Computed values

Compound, Symmetry, Case, Method, Remark, Result
Br⁺ fragment ion production via e⁻ + VO2Br → VO2 + Br⁺ + 2e⁻ in the gas phase, -, -, PBE0-D3(BJ)//ωB97X-D3(BJ), not checked against measurements, thermodynamic threshold (T = 0 K) 15.30 eV
"the first transition state in the aqueous cleavage of the Si-O bond of Si(OH)-O at a corner of the cage Si4O6, whose other corners bear H (a cluster model of SiO2) by acid hydrolysis with H3O⁺", -, "3 further explicit waters, etchant at 1 mol/L, associative path; at this point: Si-O forms", ωB97M-V/SMD//B3LYP-D4, -, "Si(central)–O(leaving) Wiberg index 0.67; IAO charge on the central Si atom 1.91 e; leaving O atom charge (IAO) -1.00 e; WBI(Si–O, forming) 0.15"
"bare, unpassivated (100) TiN", -, "C atom (bonded to 2 H, N and C) of intact adsorbed BuNH2, adsorption density 0.86 nm⁻²", r2SCAN ΔSCF on r2SCAN+rVV10 geometries, not checked against measurements; the hole is probably overscreened in this small cell, "core-level C 1s binding-energy shift (relative to C bonded to 2 H, N and C in gaseous BuNH2, after adding the adsorbate-free surface's work function) -1.10 eV; final-state (screening) part of the C 1s shift (relative to C bonded to 2 H, N and C in gaseous BuNH2, after adding the adsorbate-free surface's work function) -2.09 eV"
Cl-modified Si(100) (6.8 Cl atoms/nm² added to the clean p(2×2) buckled-dimer surface), -, "recoil ejection of Cl from the surface, outward normal impulse on an outermost chlorine atom bound to 1 surface silicon atom, 1.18 nm² simulation cell at 0 K", r2SCAN+rVV10 on r2SCAN geometries, the same calculation in r2SCAN missed its lab check on differences between elements' cohesive energies, energy to remove a neutral Cl atom to infinity without relaxation 4.19 eV
reaction of the OH⁻ anion with Ga(OH)2(H2O)–PH2 (model compound for GaP) that cleaves the Ga–P linkage in water, -, "no further explicit waters, etchant at 1 mol/L, hydrolysis", LC-ωPBE-D3(BJ)/SMD//B3LYP-D4, "this method missed its lab check; includes the metal's uptake of water; the metal may hold too few waters; with so few waters the separated reactants lie too high, so the etchant seems too reactive", "relative Gibbs energy of the pre-reactive complex (25 °C, separated reactants as zero) -93.4 kJ/mol; free-energy barrier from the separated reactants for Ga–O bond formation and Ga–P bond cleavage with hydrogen transfer at 25 °C 7.4 kJ/mol; ΔGPC relative to isolated reactants (T = 25 °C) -105.1 kJ/mol"
regular O site near the interface between amorphous InGa3Zn2O8 and amorphous HfO2 on top of it, -, "5.8 Å into the amorphous HfO2 from interface 1, total charge +1, reaction: O-H → H on another O, sought towards the channel's middle", HSE06, one path at one site in one model; an end point may not be fully relaxed; not checked against measurements, activation energy of the reverse reaction 0.32 eV
gaseous BF(NH2), -, name: amidofluoroboron, CCSD(T)//ωB97X-D3(BJ), not checked against measurements, first vertical ionization energy 8.83 eV; ionization energy (adiabatic) 7.20 eV; vertical electron affinity 0.29 eV; EA_ad 0.47 eV; negative-ion vertical detachment energy 0.75 eV
w-CoO(0001) with a bridging OH density of 5.7 × 10¹⁴ cm⁻² (Co native oxide model), -, "HfCl4 adsorbed on a full inhibitor layer of acetic acid (bound by AcOH + OH* → C2H3O2* + H2O; 5.7 per nm²), cell footprint 1.40 nm², gas pressure set to 10 Pa", transition-state theory on HSE06-D3(BJ)//r2SCAN+rVV10, not checked against measurements; with estimated vibrations, "common logarithm of the fraction of sites occupied by the intact molecule at equilibrium at 250 °C, disregarding reactions -9.0"
polar orthorhombic (Pca21) HfO2 with Sn on 6.25% of the cation sites and uncompensated vacancies on 3.12% of the O sites, -, "stress-free, one quasi-random Hf30Sn2O62 cell", HSE06, not checked against measurements, calculated energy gap (counting any defect levels) 3.6 eV
wurtzite zinc oxide, No. 186, "Au substitutional on Zn (Au(Zn)), charge +2, spin 1/2, about Cs symmetry, nucleus: O with 3 Zn at 2.01 to 2.03 Å and 1 Au at 2.31 Å, with the most spin", HSE06, -, isotropic ¹⁷O hyperfine constant A_iso -62.6 MHz; A_dip(¹⁷O) (A∥ = A_iso + 2A_dip) -90.0 MHz; CQ(¹⁷O) -10.4 MHz; quadrupole asymmetry parameter 0.10; site spin magnetisation (Voronoi-cell integration) 0.565 electrons; s-projected spin magnetization within the atom's PAW sphere 0.012 electrons
ligand dissociation over Al-terminated Al3Ta(110) (*Ta((CH3)3CN) → *Ta + *(CH3)3CN), -, -, RPBE//rev-vdW-DF2, this method puts whole depositions too far uphill, "reaction energy relative to isolated adsorbed species, without coadsorbate interactions 1.04 eV"
Na3B20, Cmmm, "r2SCAN structure, axes c < a < b", HSE06 + Boltzmann transport with a constant mean free path, the same calculation in r2SCAN missed its lab check; so anisotropic that a polycrystal's value can lie far from the mean, effective carrier density derived from the magnitude of the averaged Hall coefficient at 295 K 0.371 ×10²² cm⁻³; Hall mobility per nanometre of carrier mean free path (T = 295 K) 4.33 cm²/Vs
the reaction CH3CC* → CH2CC* + H* on Si-terminated IrSi(011) (axes b < a < c), -, -, harmonic transition-state theory on r2SCAN+rVV10//rev-vdW-DF2, the same calculation in rev-vdW-DF2 missed its lab check on barriers, "log10(k1/s⁻¹), forward step, T = 200 °C -2.0; log10(k1/s⁻¹), forward step, T = 300 °C 0.6; log10(k1/s⁻¹), forward step, T = 400 °C 2.4; log10 of the backward rate constant in site⁻¹ s⁻¹ at 300 °C and unit coverages 4.4"
amorphous In-Ga-Zn oxide (In:Ga:Zn = 1:1:2), -, "mean spectrum of 8 random O atoms, defect-free, quenched sample 2, 1 eV broadening, energy scale calibrated to ZnO's measured peak", LAK with a full core hole on r2SCAN geometries, such values missed their lab check; a learned potential made the glass, "O K-edge absorption onset at a cross section of 0.25 Mb 531.85 eV; O K-edge XAS intensity-weighted average energy (IWAE, 528–548 eV) 538.45 eV; O K-edge absorption peak energy (single peak) 534.3 eV"
a shorted capacitor of polar (Pca21) HfO2 (001) between VO2-ended SrVO3(001) electrodes, -, "8 cation planes thick, cubic perovskite SrVO3 strained to fit the film, abrupt single-domain model, polarization counted from cubic fluorite", spin-polarized r2SCAN+rVV10 on geometries relaxed without spin, the same calculation in r2SCAN+rVV10 missed its lab check; the electrode is strained by up to 7.2%; an electrode reconstructed; sensitive to spin; includes any change in the interface's bonding, change in electron barrier height on polarisation reversal (pointing away from the electrode minus towards it) -0.72 eV
amorphous form of Ga2O3, -, "O atom (bonded to 3 Ga; 3.83 Å from the defect) at interstitial H (charge -1; as a hydroxyl; nearest metals Ga at 2.5 Å, Ga at 2.6 Å, Ga at 2.6 Å, Ga at 2.7 Å and Ga at 3.0 Å)", LAK on r2SCAN geometries, "such values missed their lab check; a learned potential made the glass; metals trap two of the electrons, and in HSE06 such forms are almost never as stable as charge +1", C_Q(¹⁷O) 5.10 MHz